Computed values

| formula | space group | case | functional | result | experiment |
|---|---|---|---|---|---|
| CrSb | P6_3/mmc, no. 194 | on the lattice of CrAs | PBE | magnetization M 0.99 μ_B/atom | - |
| Au2Ni3Sn2 | Cm, no. 8 | - | PBE | d_min(Ni–first shell) 2.454 Å; longest Ni–X distance (X = first-shell neighbor) 2.811 Å | - |
| Cu2ScAlO4 | P-6m2 | - | PBEsol | lattice constant a 3.028 Å; length of lattice vector c 22.73 Å; density ρ 4.842 g/cm3; mean distance to the closest neighbouring atom 1.880 Å; d_min(Sc–first shell) 2.062 Å; longest Sc–X distance (X = first-shell neighbor) 2.063 Å | - |
| CoAuSn8 | C222 | - | PBEsol | density ρ 8.648 g/cm3; mean distance to the closest neighbouring atom 2.685 Å; lattice constant a 6.407 Å; b-axis length 11.31 Å; length of lattice vector c 6.389 Å; mean Co-site bond distance (CN = 8) 2.668 Å | - |
| ordered AlP0.8As0.2 | I-4, no. 82 | -2% biaxial strain in the (001) plane | PBEsol | directionally averaged hole effective mass (harmonic mean) 0.329 m_e; energy relative to the unstrained structure 6.730 meV/atom; mean biaxial stress (tension positive) -2.594 GPa | - |
| Bi2FeAlO6 | R3, no. 146 | - | MACE-MPA-0 (machine-learned potential) | min. optical phonon freq. at Γ (imag. as negative) 76.96 cm-1 | - |
| double perovskite Cs2NaBiBr6 | - | - | PBEsol | density ρ 4.414 g/cm3; mean distance to the closest neighbouring atom 3.070 Å; lattice constant a 11.37 Å; mean Na-site bond distance (CN = 6) 2.857 Å | - |
| BaPO3 | P2_1/c, no. 14 | +3% uniaxial strain along [100] | HSE06@PBE | calculated band gap 6.55 eV | - |
| diamond cubic Si | Fd-3m | - | PBE | calculated band gap 0.61 eV | band gap 1.1 eV (diamond structure, 0 K) |
| ordered HgS0.5Se0.25Te0.25 | R3m, no. 160 | - | PET-OMAD-S (machine-learned potential) | volume per atom 28.3 Å³ per atom | - |
| tetragonal SrHfO3 | - | - | PBE | volume per atom 14.0 Å³ per atom | - |
| Ge5Si7 | Cm, no. 8 | -0.5% biaxial strain in the (001) plane | Tersoff (force field) | volume per atom 20.9 Å³ per atom | - |